DFT results

GGA-PBEsol predicts that tetragonal Al4Mo2Sc (space group I4/mmm, tetragonal) has an average volume per atom of 16.3 Å3/atom.

HSE gives a (0001)-oriented surface of hexagonal cobalt metal (Co) (space group P6/mmm, hexagonal) (3.2 Å thick) a calculated band gap Eg of 0.00 eV. In the lab, bulk Co (P63/mmc) shows a band gap of 0 eV (a metal, no gap).

r2SCAN+SOC predicts that substitutional As on the S site (site 4 of 4) in rhombohedral S4TaW (space group R3m, rhombohedral) (1 in every 16 substituted) (remark: doubtful: it includes the strain energy of another functional's geometry) has a substitution energy E_sub of 2.36 eV.

HSE predicts that a thin (100)-oriented layer of BFeIr (ca. 8 Å thick, in the ordered crystal's own setting, outermost Fe sites occupied by Mn) has a calculated band gap Eg of 0.00 eV.

HSE predicts that the (10-11) surface of geikielite (MgTiO3) (space group R-3) (4.2 Å film) has a calculated Eg (direct) of 5.228 eV. Experiment gives bulk MgTiO3 (geikielite, R-3) a band gap of 3.7 eV.

GGA-PBEsol gives tetragonal Au5HfZn4 (space group P4/mmm, tetragonal) a DOS within ~0.2 eV of EF of 0.381 states/eV per atom, a single-crystal elastic constant C11 of 146.4 GPa, a single-crystal elastic constant C12 of 147.9 GPa, a single-crystal elastic constant C13 of 136.7 GPa, a single-crystal elastic constant C33 of 156.5 GPa and a single-crystal elastic constant C44 of 65.53 GPa.

rMGGAC predicts that Rb3NbSeTe3 (space group R3m) has a calculated width of the largest electronic gap close to EF of 1.740 eV and a calculated E_LUMO − E_HOMO of 1.740 eV.

BEEF-vdW gives the (010) orthorhombic RuSiY surface (space group Pnma, orthorhombic) (4.3 Å thick) (remark: doubtful: it includes the strain energy of another functional's geometry) a specific surface energy of 1.66 J m-2.

rev-vdW-DF2 predicts that monoclinic Sb2Se2Te3 (space group Cm, monoclinic) (remark: doubtful) has a mean distance to the closest neighbouring atom of 2.840 Å, a unit-cell parameter a of 14.34 Å, a lattice parameter c of 8.630 Å, a conventional unit cell angle β of 112.7 °, an average distance d_avg from Te to the 2 nearest atoms of 2.899 Å and an average distance d_avg from Se to the 2 nearest atoms of 2.799 Å.

GGA-PBEsol gives Bi substituting for Te (site 3 of 8) in W2MoVTe8 (space group P3m1) (1 in 24) a net spin magnetization integrated over the cell of 3.947 μB and a largest on-site spin moment of 1.555 μB.

HSE gives a neutral Ge-on-W antisite in W3Ge (space group Pm-3n) (32-atom cell, W-rich) (remark: doubtful: it includes the strain energy of another functional's geometry) a defect formation energy of 0.86 eV.

GGA-PBEsol gives a (110) film of BaGa2Al4 (about 9 Å thick (on the ordered crystal's own axes), with Ge for the outermost Ga) (remark: doubtful) a DOS within ~0.2 eV of EF of 0.265 states/eV per atom.